gaseous AlMe(OH2), name: aqua(methyl)aluminium by ωB97M-V//ωB97X-D3(BJ) (remark: more diffuse functions might bind the anion more; the ion is at best metastable) → Al 3p share of the extra electron's orbital in the fragmented anion 96 %, root-mean-square radius of the extra electron's orbital in the fragmented anion 2.9 Å
amorphous indium-zinc oxide (1:1 In:Zn), O atom (bonded to 3 In and 1 Zn; 3.15 Å from the defect) at interstitial H (charge +1; as a hydroxyl; nearest metals Zn at 2.5 Å, In at 2.6 Å, In at 2.6 Å, Zn at 2.6 Å and Zn at 2.9 Å) by r²SCAN (remark: not checked against measurements; a learned potential made the glass; includes a lasting rearrangement of the glass; without the cell's charged background, about 0.2 eV higher per unit of positive charge; with the core hole its sign may differ) → initial-state O 1s binding-energy shift (relative to its element's mean in the defect-free film) 0.09 eV, initial-state O 1s binding-energy shift (relative to the same atom without the defect) 0.09 eV